Relaxed structures from a DFT study of one Sc atom on free-standing monolayer 1T-TiS2 with two S vacancies, one in each face and as close as they can be

They can include metastable forms and reference structures, such as a clean host or a free molecule. Learned potentials proposed many of the starting structures, and made any amorphous part.

A slab (S30ScTi16, net moment 1 μB), relaxed in r2SCAN+rVV10:
47
Lattice="13.645 0 0 -6.8225 11.8169 0 0 0 17" pbc="T T F"
S 0.995 2.68 6.67
S 10.826 2.6 6.893
S 4.389 2.576 6.962
S 7.507 2.533 7.054
S -0.921 5.54 7.066
S 2.618 5.533 7.067
S 9.255 5.484 7.124
S 5.954 5.45 7.162
S -2.634 8.381 7.175
S 0.859 8.439 7.202
S -4.532 11.249 7.234
S -0.882 11.312 7.164
S 7.595 8.303 7.27
S 4.288 8.383 7.32
S 2.815 11.35 7.485
Ti -0.829 2.072 7.837
Ti 2.682 1.591 8.076
Ti 9.07 1.666 8.38
Ti 0.884 4.626 8.351
Ti 4.283 4.471 8.537
Ti 10.95 4.499 8.457
Ti -0.897 7.411 8.538
Ti -2.555 10.349 8.53
Ti 5.872 1.531 8.593
Ti 7.565 4.507 8.63
Ti 2.475 7.318 8.637
Ti 0.806 10.372 8.603
Ti 9.404 7.277 8.65
Ti 7.707 9.987 8.734
Ti 5.922 7.217 8.784
Ti 4.207 10.001 8.879
S 12.89 0.046 8.996
S 3.988 0.563 9.845
S -0.867 3.405 9.766
S 2.447 3.356 9.807
S 7.642 0.574 9.944
S 9.393 3.388 9.927
S 5.874 3.435 10.013
S -2.538 6.391 9.995
S 0.763 6.365 9.976
S -0.909 9.421 9.987
S 4.155 6.302 10.082
S 7.711 6.315 10.123
S -4.259 9.352 10.094
S 5.986 9.176 10.236
S 2.469 9.317 10.162
Sc 0.741 1.669 10.33

A slab (S30ScTi16, net moment 3 μB), relaxed in r2SCAN+rVV10:
47
Lattice="13.645 0 0 -6.8225 11.8169 0 0 0 17" pbc="T T F"
S 7.719 7.892 6.753
S 4.451 2.573 6.985
S 5.971 5.223 7.006
S 9.399 5.216 7.105
S -2.532 8.32 7.121
S 7.688 2.402 7.189
S -0.891 5.384 7.188
S 2.538 5.455 7.175
S 0.881 8.369 7.227
S -0.821 11.319 7.171
S -4.258 11.458 7.234
S 0.672 2.319 7.333
S 11.003 2.411 7.287
S 2.532 11.349 7.324
S 4.402 8.6 7.44
Ti -5.599 9.786 7.891
Ti 2.758 1.873 8.258
Ti 5.973 7.033 8.311
Ti 9.383 7.165 8.451
Ti -2.385 10.208 8.494
Ti 6.001 1.482 8.591
Ti 7.691 4.299 8.618
Ti 0.837 4.474 8.576
Ti 4.304 4.456 8.589
Ti -0.831 7.308 8.596
Ti 2.55 7.348 8.622
Ti 11.009 4.504 8.66
Ti 0.757 10.296 8.687
Ti 9.213 1.513 8.804
Ti 12.502 1.698 8.771
Ti 3.919 10.46 8.856
S 6.397 11.083 8.889
S -4.392 9.237 9.838
S 4.121 0.54 9.921
S 7.611 6.432 9.886
S 2.546 3.419 9.976
S 5.945 3.433 10.014
S -2.568 6.406 10.021
S 0.877 6.41 10.034
S 4.351 6.424 9.951
Sc -4.99 11.558 9.982
S 7.531 0.479 10.122
S -0.871 3.48 10.133
S 9.324 3.526 10.125
S -0.936 9.307 10.071
S 10.937 0.591 10.247
S 2.483 9.326 10.186

A slab (S30ScTi16, net moment 1 μB), relaxed in r2SCAN+rVV10:
47
Lattice="13.645 0 0 -6.8225 11.8169 0 0 0 17" pbc="T T F"
S 4.395 2.54 6.714
S 0.849 2.411 6.781
S 7.682 2.507 6.837
S 10.988 2.529 6.755
S -0.87 5.436 6.821
S 2.615 5.434 6.792
S 6.009 5.403 6.837
S 9.352 5.401 6.814
S 7.688 8.253 6.757
S -2.55 8.351 6.822
S 0.851 8.376 6.848
S -4.309 11.349 6.772
S -0.809 11.368 6.788
S 4.275 8.445 6.933
S 2.622 11.303 6.926
Ti 2.805 1.616 7.976
Ti -0.951 1.852 8.087
Ti -5.692 10.074 8.084
Ti 9.316 1.521 8.241
Ti 0.904 4.513 8.167
Ti 11.019 4.53 8.246
Ti 5.984 7.31 8.24
Ti 9.433 7.275 8.249
Ti -0.864 7.39 8.217
Ti -2.461 10.357 8.173
Ti 6.072 1.485 8.271
Ti 7.672 4.427 8.328
Ti 4.324 4.514 8.275
Ti 2.49 7.302 8.256
Ti 0.747 10.334 8.263
Ti 3.954 10.169 8.452
S 4.181 0.531 9.563
S 11.219 0.526 9.582
S 2.55 3.358 9.555
S 6.062 9.458 9.572
S 7.655 0.49 9.7
S -0.802 3.445 9.662
S 5.971 3.448 9.691
S 9.388 3.448 9.694
S -2.537 6.416 9.705
S 0.821 6.37 9.669
S 4.253 6.39 9.691
S 7.679 6.411 9.694
S -0.9 9.348 9.672
S -4.247 9.409 9.66
S 2.43 9.285 9.806
Sc 6.569 11.67 10.286

A slab (S30ScTi16, net moment 3 μB), relaxed in r2SCAN+rVV10:
47
Lattice="13.645 0 0 -6.8225 11.8169 0 0 0 17" pbc="T T F"
S 0.903 2.759 6.749
S 4.354 2.506 6.932
S 11.018 2.478 6.976
S -0.952 5.583 6.993
S 2.641 5.553 6.986
S 7.583 8.057 6.987
S 7.644 2.437 7.089
S 6.001 5.329 7.114
S 9.328 5.382 7.068
S 0.869 8.446 7.169
S -2.665 8.609 7.216
S -0.842 11.284 7.246
S 4.328 8.461 7.283
S 2.766 11.29 7.368
Ti -4.727 9.721 7.533
S -5.885 11.793 7.725
Ti -0.806 1.859 8.121
Ti 2.634 1.818 8.185
Ti 0.824 4.633 8.267
Ti 9.197 1.537 8.473
Ti 4.292 4.502 8.466
Ti 11.003 4.502 8.464
Ti 2.484 7.323 8.526
Ti -0.849 7.392 8.525
Ti 5.944 1.48 8.578
Ti 7.641 4.393 8.6
Ti 5.905 7.22 8.618
Ti 9.331 7.203 8.595
Ti 0.944 10.35 8.656
Ti 4.116 10.075 8.92
Ti -2.188 10.335 8.896
S 2.462 3.442 9.743
S -0.778 3.454 9.722
S 11.874 0.382 9.774
S 3.949 0.566 9.777
S -4.373 9.42 9.841
S 9.436 3.398 9.924
S -2.508 6.357 9.927
S 0.817 6.38 9.918
S 7.697 0.557 10.017
S 5.907 3.442 9.961
S 4.181 6.282 9.985
S 7.668 6.328 10.028
Sc 7.229 10.954 9.992
S 2.48 9.233 10.192
S -0.706 9.272 10.178
S 5.863 9.052 10.251

A slab (S30ScTi16, net moment 3 μB), relaxed in r2SCAN+rVV10:
47
Lattice="13.645 0 0 -6.8225 11.8169 0 0 0 17" pbc="T T F"
S -0.156 11.533 6.383
S 4.31 2.644 6.481
S 0.777 2.75 6.556
S 7.745 2.704 6.759
S 2.528 5.573 6.84
S 11.072 2.542 6.909
S -1.013 5.585 6.977
S 5.963 5.561 7.049
S 0.666 8.453 7.05
S -2.923 8.436 7.115
S 9.255 5.584 7.159
S 4.264 8.401 7.32
S 3.033 11.337 7.27
Ti -1.453 10.13 7.635
Ti 2.612 1.752 7.741
S 7.478 8.666 7.737
S -5.854 11.8 7.692
Ti 5.993 1.448 7.888
Ti -0.782 1.79 8.102
Ti 9.185 1.686 8.199
Ti 0.806 4.529 8.171
Ti 4.275 4.464 8.206
Ti -4.224 10.123 8.178
Ti 10.972 4.494 8.44
Ti 2.442 7.253 8.449
Ti 1.158 10.456 8.39
Ti 7.529 4.426 8.491
Ti -0.871 7.31 8.582
S 4.133 0.083 8.657
Ti 9.182 7.223 8.831
Ti 5.829 7.256 8.809
Ti 4.058 10.012 8.949
S 2.485 3.183 9.463
S 7.57 0.625 9.587
S 5.796 3.257 9.593
S 12.044 0.19 9.733
S -0.802 3.414 9.676
S -0.81 9.479 9.714
S 9.364 3.348 9.817
Sc 7.059 10.29 9.765
S 3.992 6.087 9.894
S 0.76 6.294 9.856
S -2.583 6.381 9.993
S 2.305 9.221 10.084
S 7.568 6.18 10.153
S -4.304 9.412 10.328
S 5.434 8.799 10.617

A slab (S30ScTi16, net moment 1 μB), relaxed in r2SCAN+rVV10:
47
Lattice="13.645 0 0 -6.8225 11.8169 0 0 0 17" pbc="T T F"
S 0.786 2.849 6.64
S 4.368 2.438 6.847
S 11.032 2.563 6.833
S 7.802 2.504 6.927
Sc 6.118 9.932 6.898
S 6.086 5.475 7.002
S -0.884 5.57 6.986
S 2.656 5.558 6.972
S 9.421 5.438 7.052
S 2.607 11.253 7.118
S 0.885 8.389 7.164
S 4.272 8.433 7.174
S 7.93 8.396 7.178
S -2.508 8.392 7.265
S -1.003 11.254 7.303
S 0.637 0.054 7.446
Ti 2.468 1.838 7.923
Ti -0.917 1.853 8.106
Ti 6.267 1.565 8.265
Ti 4.339 4.434 8.329
Ti 0.897 4.618 8.274
Ti 9.473 1.483 8.437
Ti -2.545 4.54 8.427
Ti 7.792 4.43 8.491
Ti 6.008 7.175 8.574
Ti -0.727 7.297 8.594
Ti 2.553 7.348 8.56
Ti 0.804 10.309 8.599
Ti -4.106 7.264 8.681
Ti 3.908 10.319 8.797
Ti -5.421 10.036 8.93
Ti -2.292 10.029 8.862
S 3.048 0.008 9.367
S 11.382 0.573 9.639
S 2.544 3.344 9.619
S 6.087 9.537 9.614
S -0.748 3.429 9.711
S 5.978 3.345 9.766
S 7.707 0.582 9.86
S 9.454 3.442 9.858
S 4.312 6.32 9.907
S -2.403 6.239 10.024
S 0.94 6.319 9.967
S 7.69 6.292 9.971
S 2.458 9.267 10.135
S -0.672 9.24 10.201
S -4 8.945 10.36

A slab (S30ScTi16, net moment 1 μB), relaxed in r2SCAN+rVV10:
47
Lattice="13.645 0 0 -6.8225 11.8169 0 0 0 17" pbc="T T F"
S 1.204 2.862 6.571
S 4.468 2.595 6.842
S 7.537 2.557 6.949
S -0.898 5.522 7.007
S 2.733 5.627 6.984
S 6.044 5.513 7.115
S 9.354 5.52 7.15
S 0.894 8.397 7.177
S -0.87 11.243 7.189
S 11.05 2.324 7.336
S -2.613 8.471 7.263
S 4.365 8.426 7.376
S 2.795 11.224 7.426
S 7.624 8.448 7.453
S -5.275 11.63 7.586
Sc -0.331 1.484 7.81
Ti 2.832 1.781 8.132
Ti 0.996 4.557 8.19
Ti 8.973 1.479 8.281
Ti 5.901 1.497 8.476
Ti 4.404 4.524 8.469
Ti 7.685 4.457 8.541
Ti -2.575 4.596 8.451
Ti -0.799 7.379 8.503
Ti 2.54 7.306 8.6
Ti 0.876 10.337 8.626
Ti -4.217 7.377 8.731
Ti 6.007 7.209 8.819
Ti -2.342 10.264 8.769
Ti 4.148 9.99 8.995
Ti 7.57 9.99 9.123
S -0.587 3.373 9.676
S 2.545 3.427 9.694
S 5.657 11.793 9.694
S 4.076 0.58 9.762
Ti 11.269 1.998 9.772
S 9.376 3.345 9.904
S 5.947 3.429 9.909
S 0.854 6.328 9.897
S 7.65 0.542 9.957
S -2.455 6.315 10.022
S 4.181 6.247 10.057
S 7.762 6.257 10.119
S -0.798 9.291 10.092
S 2.443 9.231 10.228
S -4.197 9.366 10.219
S 5.882 8.981 10.429

A slab (S30ScTi16, net moment 1 μB), relaxed in r2SCAN+rVV10:
47
Lattice="13.645 0 0 -6.8225 11.8169 0 0 0 17" pbc="T T F"
S 1.016 2.747 6.488
S 4.434 2.501 6.595
S 11.011 2.521 6.675
S 6.092 5.428 6.743
S -0.852 5.482 6.733
S 2.723 5.519 6.652
S 7.706 2.405 6.761
S 9.383 5.433 6.789
S 0.905 8.348 6.814
S -0.84 11.236 6.84
S -2.531 8.42 6.922
S 4.367 8.396 6.899
S 2.712 11.242 6.88
S 7.74 8.343 6.958
S -5.712 11.766 7.652
Sc -0.74 1.667 7.884
Ti 2.718 1.798 7.885
Ti 1.052 4.598 7.992
Ti 9.387 1.454 8.142
Ti -2.572 4.526 8.132
Ti 4.431 4.484 8.137
Ti 6.04 1.451 8.172
Ti 7.708 4.4 8.209
Ti -0.742 7.31 8.207
Ti 2.591 7.305 8.206
Ti 0.912 10.321 8.221
Ti 5.988 7.198 8.332
Ti -4.144 7.257 8.334
Ti -2.243 10.182 8.435
Ti 4.06 10.061 8.451
Ti 7.753 9.76 8.682
S 4.093 0.515 9.363
S 11.335 0.391 9.544
S 2.586 3.433 9.459
S 7.724 0.511 9.624
S 5.977 3.381 9.596
S -0.653 3.487 9.578
S 0.914 6.383 9.614
S 9.371 3.45 9.676
S -2.434 6.311 9.699
S 4.265 6.298 9.678
S 7.725 6.291 9.715
S 2.492 9.238 9.792
S -0.702 9.279 9.772
S -4.061 9.249 9.867
S 5.896 9.241 9.853
Ti 11.2 2.45 10.512

A slab (S30ScTi16, net moment 3 μB), relaxed in r2SCAN+rVV10:
47
Lattice="13.645 0 0 -6.8225 11.8169 0 0 0 17" pbc="T T F"
S -4.179 11.276 6.046
S 4.583 2.528 6.081
S 2.757 5.568 6.198
S 6.089 5.271 6.315
S 7.641 8.228 6.263
S -2.484 8.256 6.303
S -0.688 11.302 6.33
S 0.781 2.339 6.422
S 9.328 5.305 6.441
S 0.935 8.383 6.441
S -0.954 5.227 6.461
S 7.837 2.409 6.637
S 4.434 8.676 6.836
S 2.696 11.446 6.838
Ti 2.908 1.561 7.168
Ti 1.141 4.581 7.364
Ti -5.582 10.113 7.423
Ti -2.415 10.282 7.623
Ti 4.382 4.371 7.742
Ti 5.972 7.057 7.687
Ti 6.039 1.418 7.801
Ti -0.797 7.341 7.754
Ti 9.387 7.36 7.757
S 11.542 2.296 7.906
Ti 10.892 4.627 7.901
Ti 2.634 7.458 7.904
Ti 0.741 10.275 7.931
Ti 7.671 4.338 8.012
Ti 9.142 1.397 8.393
Ti 3.949 10.404 8.407
S 6.356 11.117 8.605
Sc 0.21 1.731 8.811
S 4.048 0.492 8.931
S 2.418 3.241 8.92
S 0.89 6.171 9.083
S -4.239 9.392 9.076
S 4.304 6.301 9.195
S 7.608 6.507 9.232
S -0.958 9.244 9.221
S 5.859 3.354 9.272
S -2.54 6.426 9.277
S 7.335 0.378 9.493
S 2.347 9.181 9.528
S 9.256 3.614 9.659
S 10.457 0.244 10.215
Ti 11.141 2.377 10.215
S -0.438 2.703 10.954

A slab (S30ScTi16, net moment 5 μB), relaxed in r2SCAN+rVV10:
47
Lattice="13.645 0 0 -6.8225 11.8169 0 0 0 17" pbc="T T F"
S -4.108 11.243 6.05
S 4.271 2.54 6.208
S 7.606 2.624 6.237
S -2.515 8.266 6.216
S 4.214 8.271 6.191
S 7.709 8.341 6.188
S -0.76 11.363 6.177
S 5.949 5.442 6.321
S 0.836 8.331 6.291
S 2.678 11.433 6.322
S 9.431 5.328 6.406
S 2.435 5.308 6.457
S -0.827 5.226 6.577
S 11.364 2.116 7.397
Ti 2.88 1.277 7.514
Ti -5.667 10.211 7.53
Ti -2.388 10.266 7.532
Ti 9.072 1.588 7.603
Ti 4.042 10.02 7.572
Ti 0.81 10.357 7.63
Ti 5.965 1.527 7.655
Ti -4.216 7.366 7.671
Ti 2.508 7.352 7.728
Ti 6.039 7.384 7.7
Ti -0.886 7.492 7.747
Ti 4.319 4.514 7.752
Ti 7.634 4.522 7.835
S 0.578 0.752 7.856
Ti -2.634 4.595 7.986
Ti 0.857 4.775 8.124
S 5.986 9.663 8.777
S -4.222 9.431 9.048
S 4.296 0.42 9.057
S 7.693 0.501 9.106
S 2.489 3.231 9.115
S 4.305 6.433 9.132
S -0.818 9.417 9.121
S 2.567 9.386 9.125
S 5.895 3.445 9.158
S 7.653 6.528 9.173
S -2.615 6.549 9.262
S 9.207 3.452 9.386
S 0.88 6.645 9.359
Ti 11.187 2.258 9.706
S -0.816 3.885 9.792
Sc 0.574 1.838 9.993
S 12.28 0.724 10.95

A slab (S30ScTi16, net moment 1 μB), relaxed in r2SCAN+rVV10:
47
Lattice="13.645 0 0 -6.8225 11.8169 0 0 0 17" pbc="T T F"
S 7.731 8.119 6.346
S -4.058 11.361 6.353
S 4.448 2.497 6.472
S 6.014 5.243 6.487
S 9.449 5.271 6.622
S 2.561 5.409 6.636
S -2.45 8.249 6.571
S -0.72 11.312 6.597
S 7.71 2.393 6.695
S -0.838 5.288 6.715
S 0.901 8.332 6.686
S 0.825 2.303 6.784
S 11.023 2.386 6.827
S 2.563 11.344 6.814
S 4.33 8.534 6.864
Ti -5.463 10.003 7.466
Ti 2.869 1.593 7.746
Ti 5.994 7.057 7.801
Ti 9.481 7.177 7.934
Ti -2.379 10.294 7.924
Ti 0.961 4.421 8.046
Ti 4.327 4.393 8.05
Ti -0.808 7.3 8.022
Ti 6.083 1.452 8.095
Ti 7.716 4.325 8.077
Ti 2.572 7.335 8.091
Ti 0.764 10.289 8.149
Ti 11.072 4.378 8.191
Ti 9.319 1.514 8.315
Sc 12.699 1.456 8.279
Ti 3.918 10.367 8.316
S 6.318 10.82 8.439
S -4.285 9.322 9.232
S 4.177 0.447 9.325
S 2.624 3.303 9.387
S 4.374 6.382 9.407
S 7.634 6.473 9.351
S 5.962 3.408 9.489
S 0.908 6.336 9.497
S -2.572 6.404 9.498
S -0.911 9.257 9.485
S 7.543 0.443 9.618
S -0.743 3.485 9.733
S 9.232 3.566 9.683
S 2.466 9.25 9.657
S 10.86 0.421 9.917
Ti 10.996 2.579 10.654

A slab (S30ScTi16, net moment 3 μB), relaxed in r2SCAN+rVV10:
47
Lattice="13.645 0 0 -6.8225 11.8169 0 0 0 17" pbc="T T F"
S 0.845 2.52 6.538
S 4.332 2.451 6.588
S 7.762 2.466 6.608
S 11.089 2.526 6.574
S 6.048 5.408 6.614
S 9.367 5.441 6.641
S -0.892 5.484 6.58
S 2.632 5.452 6.581
S 0.871 8.369 6.678
S 7.709 8.367 6.745
S 2.646 11.256 6.73
S 4.317 8.439 6.758
S -2.58 8.457 6.817
S -0.89 11.281 6.77
Ti 2.605 1.87 7.944
Ti 0.86 4.588 7.929
Ti 6.204 1.529 8.017
Ti -0.94 1.863 8.021
Ti 4.38 4.487 8.007
Ti -2.605 4.557 8.042
Ti 2.53 7.301 8.045
Ti 9.438 1.461 8.074
Ti 7.747 4.423 8.107
Ti 5.904 7.23 8.114
Ti -0.773 7.304 8.092
Ti 0.886 10.312 8.109
Ti 9.433 7.275 8.181
Ti -2.198 10.151 8.339
Ti 4.003 10.17 8.324
Ti 7.659 9.733 8.509
S 0.862 0.243 8.678
S 11.299 0.477 9.334
S 4.235 0.552 9.412
S 7.736 0.517 9.511
S 6.008 3.419 9.462
S 9.43 3.44 9.486
S -0.812 3.539 9.473
S 2.556 3.505 9.453
S 4.245 6.324 9.521
S 7.69 6.32 9.546
S 0.896 6.374 9.516
S -2.475 6.336 9.566
S 5.856 9.206 9.71
S -0.675 9.255 9.688
S 2.476 9.255 9.655
S -4.103 9.208 9.818
Sc -4.459 11.474 10.462

A slab (S30ScTi16, net moment 3 μB), relaxed in r2SCAN+rVV10:
47
Lattice="13.645 0 0 -6.8225 11.8169 0 0 0 17" pbc="T T F"
S 10.594 2.655 6.718
S -3.981 11.213 6.845
S 7.719 8.331 6.977
S -0.7 11.363 7.034
S 4.313 2.572 7.077
S 7.585 2.594 7.081
S 5.975 5.549 7.133
S 9.312 5.479 7.104
S -2.417 8.224 7.1
S 2.618 11.304 7.133
S 4.229 8.438 7.229
S 0.862 8.274 7.25
S -0.715 4.781 7.366
S 2.462 5.284 7.45
S 0.522 0.816 7.895
Ti -1.258 2.397 8.009
Ti -5.672 10.177 8.232
Ti 2.921 1.317 8.28
Ti 9.368 1.58 8.417
Ti -2.417 10.279 8.369
Ti 6.118 1.531 8.514
Ti -4.226 7.341 8.527
Ti 0.823 10.397 8.5
Ti 7.647 4.519 8.609
Ti 4.478 4.637 8.562
Ti 6.007 7.525 8.595
Ti 10.816 4.558 8.681
Ti 2.557 7.359 8.708
Ti -0.857 7.528 8.709
Ti 4.041 10.253 8.682
Ti 0.902 4.609 9.089
S 11.325 0.742 9.586
S 6.15 9.766 9.721
S 4.311 0.43 9.834
S -4.22 9.459 9.824
S 7.696 0.524 9.927
S 9.269 3.422 10.007
S 5.931 3.455 9.986
S -2.586 6.489 10.036
S 7.697 6.517 9.992
S -0.804 9.419 9.996
S 2.19 2.832 10.08
S 4.349 6.454 10.069
S 2.539 9.429 10.106
S -1.041 3.518 10.186
Sc 0.071 1.371 10.282
S 0.84 6.527 10.269

A slab (S30ScTi16, net moment 1 μB), relaxed in r2SCAN+rVV10:
47
Lattice="13.645 0 0 -6.8225 11.8169 0 0 0 17" pbc="T T F"
S 0.928 2.841 6.581
S 11.013 2.469 6.787
S 4.382 2.577 6.76
S 7.621 2.512 6.904
S -0.943 5.57 6.9
S 2.618 5.565 6.94
S 9.278 5.496 6.977
S -0.837 11.27 7.047
S 5.98 5.472 7.08
S 0.857 8.382 7.115
S -2.567 8.477 7.092
Ti -4.477 9.804 7.215
S 1.175 0.029 7.299
S 4.253 8.385 7.311
S 7.401 8.426 7.295
S 2.729 11.231 7.256
Ti -0.757 1.849 7.894
Ti 2.684 1.821 8.005
Ti 9.157 1.546 8.235
Ti 0.839 4.566 8.214
Ti 11.035 4.443 8.289
Ti 5.94 1.489 8.375
Ti 4.27 4.503 8.382
Ti 7.609 4.45 8.48
Ti 9.387 7.222 8.548
Ti -0.87 7.338 8.463
Ti 2.407 7.273 8.546
Ti 0.908 10.323 8.546
Ti -2.165 10.354 8.72
Ti 5.771 7.205 8.78
Ti 3.972 10.019 8.891
Sc 7.113 10.321 9.17
S 12.076 0.188 9.396
S 4.02 0.599 9.584
S -0.82 3.379 9.574
S 2.451 3.39 9.635
S -4.256 9.503 9.648
S 9.424 3.349 9.731
S 7.683 0.577 9.818
S 5.917 3.424 9.817
S -2.545 6.309 9.863
S 0.74 6.315 9.894
S 4.067 6.191 10.029
S 7.703 6.287 9.977
S -0.761 9.268 10.064
S 2.326 9.21 10.172
S 5.605 8.957 10.419

A slab (S30ScTi16, net moment 1 μB), relaxed in r2SCAN+rVV10:
47
Lattice="13.645 0 0 -6.8225 11.8169 0 0 0 17" pbc="T T F"
S 2.43 11.287 5.95
S 4.356 2.631 5.998
S 7.718 8.245 5.977
S 4.209 8.361 6.042
S -0.917 11.378 5.988
S 7.69 2.546 6.076
S -2.53 8.31 6.096
S 0.809 8.266 6.074
S -4.344 11.41 6.05
S 6.012 5.447 6.157
S 2.517 5.33 6.252
S 9.496 5.297 6.302
S -0.904 5.206 6.409
S 0.581 2.076 7.152
Ti 2.857 1.611 7.311
Ti -5.735 10.027 7.31
Ti 9.046 1.306 7.43
Ti 3.953 10.203 7.413
Ti 0.669 10.27 7.383
Ti -2.51 10.363 7.41
Ti 5.957 1.534 7.476
Ti -4.22 7.36 7.53
Ti 2.479 7.353 7.539
Ti 5.904 7.402 7.522
Ti 7.614 4.511 7.603
Ti 4.323 4.556 7.644
Ti -0.845 7.486 7.584
S 11.36 0.783 7.764
Ti 0.903 4.565 7.801
Ti -2.578 4.77 7.982
S 5.988 9.705 8.58
S 7.597 0.424 8.916
S 4.182 0.506 8.869
S -4.288 9.414 8.895
S -0.922 9.412 8.943
S 2.492 9.421 8.91
S 9.443 3.246 9
S 6.014 3.443 8.99
S 7.631 6.448 8.96
S 4.281 6.522 9.006
S 2.702 3.417 9.133
S 0.88 6.521 9.098
S -2.612 6.661 9.186
Sc 0.683 2.037 9.638
S -0.9 3.887 9.604
Ti 11.4 1.941 9.751
S 12.782 0.756 11.051

A slab (S30Ti16), relaxed in r2SCAN+rVV10:
46
Lattice="13.645 0 0 -6.8225 11.8169 0 0 0 17" pbc="T T F"
S 7.704 8.139 6.442
S -4.09 11.335 6.424
S 4.412 2.505 6.578
S 6.011 5.223 6.608
S -0.823 5.325 6.749
S 9.426 5.275 6.744
S 2.595 5.402 6.718
S -2.463 8.265 6.67
S -0.74 11.311 6.71
S 0.824 2.353 6.806
S 7.703 2.396 6.822
S 0.888 8.338 6.765
S 4.338 8.5 6.923
S 2.575 11.338 6.889
S 11.034 2.366 6.953
Ti -5.574 10.058 7.576
Ti 2.77 1.547 7.747
Ti 6.038 7.079 7.852
Ti 0.908 4.256 8.042
Ti -4.115 7.208 8.038
Ti -2.424 10.286 8.035
Ti -2.449 4.309 8.149
Ti 6.069 1.427 8.209
Ti 7.703 4.332 8.199
Ti 4.233 4.405 8.161
Ti -0.771 7.306 8.153
Ti 2.544 7.335 8.157
S 6.262 11.139 8.202
Ti 9.423 1.52 8.347
Ti 0.77 10.306 8.254
Ti 4.017 10.39 8.324
S -4.357 9.344 9.333
S 4.12 0.463 9.392
S 2.627 3.287 9.446
S 7.626 6.483 9.437
S 0.906 6.336 9.549
S 4.382 6.367 9.466
S 5.967 3.405 9.573
S -2.562 6.391 9.554
S -0.916 9.263 9.579
S 7.539 0.426 9.696
S 2.543 9.25 9.687
S -0.716 3.52 9.761
S 9.325 3.538 9.769
S 10.774 0.327 10.067
Ti 11.155 2.457 10.576
